Simulation summary

## Ca₁₀LaPd₁₀F₆₃ [P3, #143]
GGA-PBEsol results
mass per unit volume: 3.70 g cm⁻³
decomposition energy (negative if stable): 17 meV atom⁻¹

## Fe₂Rh₃Al [P3̄m1, #164]
r²SCAN results
mass per unit volume: 9.28 g cm⁻³
decomposition energy (negative if stable): 12 meV atom⁻¹
cohesive energy: 5.42 eV per atom
DOS at the Fermi level: 0.80 per eV per atom

## α-Bi2O3 [P21/c]
GGA-PBEsol results
mass per unit volume: 9.51 g cm⁻³
lab value: density 9.371 g/cm³ (α (bismite), 298 K, X-ray density)

## Ti₃V₅O₁₆ [Cm, #8]
r2SCAN+U results
mass per unit volume: 4.14 g cm⁻³
decomposition energy (negative if stable): 124 meV atom⁻¹